Calculated properties

DFT (r2SCAN) gives double perovskite NaLa2OsO6 a max. AM spin splitting of 0.06 eV, a mean altermagnetic spin-splitting energy ⟨ΔE⟩ of 0.012 eV and an energy gain of the most stable altermagnetic configuration over the lowest non-altermagnetic one of -0.9 meV per magnetic atom.
In experiments on OsPS (P21/c), the density is 9.24 g/cm³ (arsenopyrite type, 298 K, X-ray density). r²SCAN+rVV10 gives OsPS [No. 14] a density of 9.29 g/cm^3, an energy relative to competing phases of 71 meV per atom and a cohesive energy of the solid of 5.65 eV atom⁻¹.
the RPA on formation and cohesion (on r²SCAN's orbitals) gives Sc5Al [P21/m] an E_f (RPA) of -0.158 eV atom⁻¹ and a cohesive energy E_coh from ACFDT-RPA of 3.98 eV atom⁻¹.
PBEsol+DMFT at 600 K with a fixed double counting predicts that Fe5Co4 [No. 139] has a magnetic-ion contribution to the states at the poorer edge of the DMFT gap (0 if there is no gap or a wide band sets it) of 0.00 %.
DFT (r2SCAN) gives the (0001) face of RbIrS2 [No. 166] a surface formation energy of 0.5 J/m².
DFT (r2SCAN) predicts that the (110) face of CaIn3 [No. 221] has an E_vac − E_F of 3.8 eV.
DFT (r2SCAN) gives the (10-11) face of Fe6Si2B [No. 189] a surface formation energy of 2.4 J/m².
DFT (PBEsol) predicts that the (001) face of Ba4In6O13 [No. 45] (remark: perhaps lowered by a distortion) has a surface formation energy of 1.0 J/m².